First-principles data

PBEsol on HSE06 geometries gives Ge-site Y in alpha-quartz germanium dioxide (charge state +2, total spin 3/2, approximate point group C1) (remark: a lower, rearranged state exists; a state with opposed spins is lower; the ground state is unsure) a N↑ − N↓ summed over all Ge atoms of -0.03 electrons, a N↑ − N↓ summed over all O atoms of 3.05 electrons and a N↑ − N↓ summed over all Y atoms of -0.02 electrons. DD-PBE0 on HSE06 geometries gives a pair made of Y-site Zr and Y-site Ge in cubic yttrium oxide (+1 charge state, spin-1/2, at Y sites with 6 and 6 O neighbors at average distances of 2.28 and 2.28 Å respectively, near-C1 symmetry) (remark: this charge is never the stable one) a N↑ − N↓ summed over all Ge atoms of 0.48 electrons, a N↑ − N↓ summed over all O atoms of 0.49 electrons, a N↑ − N↓ summed over all Y atoms of 0.02 electrons and a N↑ − N↓ summed over all Zr atoms of 0.01 electrons. PBEsol on HSE06 geometries predicts that a pair made of a single vacancy and a substitutional Sb dopant in diamond-cubic germanium in Fd-3m (at the experimental lattice constants, 0 charge state, spin-1/2, near-Cs symmetry) (remark: another electronic state than HSE06's) has a N↑ − N↓ summed over all Ge atoms of 0.97 electrons and a N↑ − N↓ summed over all Sb atoms of 0.03 electrons.